Calculated properties

We ran r2SCAN+rVV10 on ZnAlSbTe(01-15) surface (space group R3m) (remark: may be polar) and found that its surface energy is 0.79 J/m².

When Zn$_{2}$SiO$_{4}$-III (space group Pnma) is calculated with DFT-r2SCAN, the shear modulus is 38 GPa and the Young's modulus is 99 GPa.

We ran r2SCAN+rVV10 on BaCdS$_{2}$(10-14) surface (space group R-3m) and found that its ionization potential is 4.59 eV.

When Li5Sc2Ti6C3 (space group R-3m) is calculated with DFT-r2SCAN (remark: the magnetic order is undecided), the largest atomic moment is 0.14 μB, the magnetisation is 0.04 T and the size of the spin polarisation at Fermi level is 8 %.

When the (211) surface of TiPdSn (space group P-4m2) is calculated with DFT-PBEsol (remark: may be polar), the surface energy is 1.64 J/m².

When NaAlTe$_{2}$ (space group I4/mcm) is calculated with r2SCAN+rVV10, the volume is 28.7 Å³ per atom.

When Ag2ZnSiSe4 (space group I-4) is calculated with DFT-r2SCAN, the bulk modulus is 57 GPa.

We ran an independent-particle absorption spectrum (r2SCAN, shifted to HSE06's gap) on Mg2AsI6Br (space group P-3) and found that its theoretical height of the onset of absorption above the band gap is 0.09 eV, its birefringence at 589 nm is 0.160 and its refractive index at 589 nm is 2.02.

We ran DFT-r2SCAN on CsRbHfWB2O9 (space group #5) and found that its volume is 18.3 Å³ per atom.

We ran DFT-r2SCAN on the (120) surface of K3CuSn2Si2 (space group Pmmn) (remark: may be polar) and found that its surface energy is 0.36 J/m².

When HfW$_{2}$O$_{8}$ (space group P-31c) is calculated with r2SCAN+rVV10, the density is 6.74 g/cm³, the energy above competing phases is 70 meV/atom and the cohesive energy is 6.89 eV/atom.

We ran DD-r2SCANH with spin-orbit coupling on Mg$_{2}$ZnF$_{6}$ (space group Pnnm) and found that its theoretical band gap is 11.94 eV.